DFT results

Formula & System & Method & Remark & Bader atomic charge Q of the attacked yttrium centre [e] & net atomic charge of the leaving O from Bader analysis [e] & QTAIM charge of the molecule's N atom [e] & QTAIM charge of the transferred H atom [e] \\
\hline
non-crystalline Y$_2$Si$_2$O$_7$ & reaction Y-O + NH3 → Y-NH2 + H-O of one molecule with one Y-O bond, one representative 2.3 Å bond, the attacked yttrium having 7 O neighbours and the leaving O having 4 Y neighbours at 98°, 105° and 125° from the bond, in the reacted configuration & r²SCAN+rVV10 & a learned potential made the glass; other bonds change too; the attacked bond doesn't fully break & 2.17 & -1.39 & -1.43 & 0.62 \\